monoclinic Au7In2SnSb2 in No. 12
functional: r2SCAN meta-GGA
5p orbital population per Sb atom (occupied states): 3.3
mean energy of the filled antimony 5p states measured from the Fermi level: -3.32 eV

rhombohedral MgSn2As2 in No. 166
functional: HSE06 hybrid DFT
theoretical Eg: 0.0 eV

SrAgZn2Sn in Imm2
functional: r2SCAN meta-GGA
width of the hyperbolic frequency range: 0.00 eV
interband ε2 averaged over 800–2500 nm: 21

tetragonal Pd3Si in No. 82
functional: r2SCAN meta-GGA
optical absorption per unit volume of a small spherical particle in water between 400 and 700 nm: 20 μm²/μm³
optical absorption per unit volume of a small spherical particle in water between 700 and 1350 nm: 5.3 μm²/μm³

tetragonal potassium aluminum hydride (KAlH4) in No. 88
functional: r2SCAN meta-GGA
electronic band gap at the r2SCAN level without SOC: 5.16 eV

FeOTe in Pmma
functional: r²SCAN+rVV10
total magnetic moment per atom: 0.0 μ_B/atom

orthorhombic Fe2WO6 in No. 60
functional: r²SCAN+U
mean net atomic charge of Fe from Bader analysis: 1.98 e
mean net atomic charge of W from Bader analysis: 3.24 e
mean net atomic charge of O from Bader analysis: -1.20 e

tetragonal Ba5Au4Zn in No. 123
functional: r2SCAN meta-GGA
mean Bader atomic volume of barium: 28.1 Å3
mean Bader atomic volume of gold: 36.4 Å3
mean Bader atomic volume of zinc: 35.0 Å3

monoclinic BaOsO4I in No. 12
functional: r²SCAN+rVV10 shifted to the HSE06 gap
index of refraction along b at a wavelength of 589 nm: 2.24
refractive index at 589 nm for light polarized along a: 2.28
RI (λ = 589 nm, ⊥ ab plane): 2.72

Mn2IrAl in F-43m
functional: r2SCAN meta-GGA
Ir spin moment magnitude (with SOC): 0.22 Bohr magnetons

monoclinic Cs2In2Bi2O in No. 12
functional: r²SCAN shifted to the HSE06 gap+SOC
zero-frequency electronic refractive index: 3.38
high-frequency dielectric constant: 11.4
index of refraction at 589 nm: 3.08
birefringence Δn at long wavelengths: 1.244
Δn(589 nm): 0.519
direct absorption onset at α = 1 μm⁻¹: 0.43 eV

orthorhombic rubidium hydroxide (RbOH) in No. 36
functional: r2SCAN meta-GGA
distance to the convex hull: 0.0 meV per atom
cohesive energy (E_coh): 3.38 eV atom⁻¹
ρ: 3.61 g/cm³
expt.: RbOH (P21/m): density = 3.203 g/cm³ (284 K)